HfSi₇C₈ (space group #6)
functional: PET-OMAD-S (machine-learned potential)
shear modulus (VRH average): 118.8 GPa
isotropic Young's modulus in the Voigt–Reuss–Hill (VRH) scheme: 297.2 GPa
νH: 0.250
aggregate compressional wave velocity VP: 8.965 km s⁻¹
shear sound speed (polycrystalline): 5.173 km s⁻¹
Debye temperature from elastic wave velocities: 768.6 K

Sn₂PbBaO₆ (space group #123)
functional: MS2
mean atomic volume: 13.7 Å³ per atom

PbSn₂SiO₈ (space group #3)
functional: r2SCAN
me*: 0.21 m0

TiSnSr₂O₆ (space group #225)
functional: r2SCAN
mean atomic volume: 12.7 Å³ per atom